{"formula": "SiO2/4H-SiC structure with polar interfaces", "case": "Si atom (bonded to 1 H at 1.44 Å and 3 O at 1.61 to 1.64 Å; bonded to the added H; 2.6 Å into the amorphous SiO2 from the interface at the Si face (0001) of 4H-SiC) at an O vacancy with added 2 H (charge 0; 1.0 Å into the amorphous SiO2 from the interface at the Si face (0001) of 4H-SiC) in a stack", "xc": "HSE06 ΔSCF", "remark": "atoms' shifts narrowly missed their lab check; one small model of the interface; the frozen core made Si's shifts 12% too large in test molecules; includes this model's interface dipole", "Si 2p core-level shift relative to the mean binding energy inside defect-free 4H-SiC [eV]": 1.47}